{"compound": "L21 Co2MnSi", "system": "(111) biaxial strain, ε = -1%", "method": "MS-PBEl", "computed energy band gap [eV]": 0.00, "measured": "unstrained Co2MnSi (full-Heusler, Fm-3m): band gap 0 eV (metallic, no gap)"}
{"compound": "CdGeTeO6", "space_group": "P312", "method": "r²SCAN", "atomic volume [A^3/atom]": 12.0}